{"formula": "cubic Ba₂NiOsO₆", "sg": "#225", "case": "sulfur dopant on an oxygen site, substituted fraction x = 1/24", "xc": "DFT-r2SCAN", "electronic density of states near the Fermi level (within about 0.4 eV) [states/eV per atom]": 0.296, "spin polarization near the Fermi level [%]": 95.97, "total spin moment per cell [Bohr magnetons]": 16, "highest spin magnetic moment among all atomic sites [Bohr magnetons]": 1.738}
{"formula": "tetragonal NiZrGeAs", "sg": "#129", "xc": "BEEF-vdW", "electronic density of states near the Fermi level (within about 0.4 eV) [states/eV per atom]": 0.644}
{"formula": "trigonal In₅GaTe₄Se₂", "sg": "#156", "xc": "rev-vdW-DF2", "electronic density of states near the Fermi level (within about 0.4 eV) [states/eV per atom]": 0.434}
{"formula": "orthorhombic Pd₄Pt₂Ge₃", "sg": "#38", "xc": "DFT-HSE06", "electronic density of states near the Fermi level (within about 0.4 eV) [states/eV per atom]": 0.171}